Simulation summary

Formula  Space group  System  Functional  Result
Ta4InSe4S4  F-43m, cubic  (001) surface plane, 5.2 Å thin film  DFT (PBEsol)  work function 4.45 eV
Sr2Y2Au2Se3S3  Pm, monoclinic  -  DFT (PBEsol)  average volume per atom 24.2 Å³/atom
RuGa2  Fddd, orthorhombic  (001) surface plane, 13.0 Å thin film  MACE-MPA-0 (machine-learned potential)  surface energy per unit area 1.29 J/m^2
GaBiO4  Cmmm, orthorhombic  S_{O} (next to 1 Bi and 2 Ga), substituted fraction x = 1/16  B3PW91  theoretical widest band gap in the vicinity of the Fermi level 1.139 eV; theoretical energy gap between occupied and unoccupied states 0.419 eV
HfNi2B2  I4/mmm, tetragonal  neutral Va_{Ni}, 25-atom supercell, referenced to the pure elements  r2SCAN+rVV10  E_f 2.58 eV
Sr3V2O8  R-3m  Ti substituting for Sr (10-fold site), 1 in 6  hybrid DFT (HSE06)  cell length a 5.622 Å; lattice parameter c 19.48 Å; average distance from the dopant site to its 10 nearest neighbors 2.662 Å; per-atom volume change ΔV/V0 -3.155 %
KBr3  R-3m, rhombohedral  (10-10) surface plane, 10.7 Å thin film  hybrid DFT (HSE06)  mean nearest-neighbour distance 2.698 Å; extent of the slab's atomic coordinates along the surface normal 10.50 Å; minimum nearest-neighbour distance 2.390 Å
ReGaSi  P4/nmm, tetragonal  (110) surface plane, 6.7 Å thin film  DFT (PBEsol)  surface energy per unit area 2.21 J/m^2
CoCu4Al2  R-3m, rhombohedral  Fe_{Cu} (next to 12 Cu), 25% Fe doping  DFT (PBEsol)  DOS near EF (about ±0.4 eV) 0.677 states/eV per atom; spin polarization near the Fermi level -29.30 %; total magnetic moment per cell 3.157 Bohr magnetons; largest on-site spin moment 2.604 Bohr magnetons
SrInAlTe4  -  slab model of the (100) surface, thickness ≈ 12 Å, indices referred to the ordered cell, S substituted for the outermost Te  DFT (PBEsol)  valence band maximum below the vacuum level 5.45 eV
TaNbMo2  P4/mmm, tetragonal  (110) surface plane, 6.8 Å thin film  DFT (PBEsol)  DOS near EF (about ±0.2 eV) 1.153 states/eV per atom
Co8Fe3Ru3Ni2  Fmm2  -  SevenNet-l3i5 (machine-learned potential)  formation energy 0.05 eV per atom
MgCd3Hg2S6  Cm, monoclinic  Al_{Hg} (site 1 of 2), substituted fraction x = 1/6  DFT (r2SCAN)  cell length a 13.65 Å; lattice parameter b 4.154 Å; lattice parameter c 11.66 Å; average distance from the dopant site to its 4 nearest neighbors 2.286 Å; per-atom volume change ΔV/V0 -0.614 %
Fe5Si  P-3m1, trigonal  (10-10) surface plane, 13.6 Å thin film  hybrid DFT (HSE06)  DOS near EF (about ±0.2 eV) 0.302 states/eV per atom; spin polarization near the Fermi level -27.76 %; largest on-site spin moment 3.052 Bohr magnetons
La2InGe  Amm2  (010) surface, 9.2 Å film  r2SCAN+D3(BJ)-ATM  DOS near EF (about ±0.2 eV) 1.025 states/eV per atom
MgLa2Zn3Al4  P-4m2, tetragonal  -  DFT-LDA  DOS near EF (about ±0.4 eV) 0.320 states/eV per atom